First-principles data

r2SCAN gives orthorhombic Ag1 Al3 La2 [Fmmm] a N(EF) of 0.76 per eV per atom.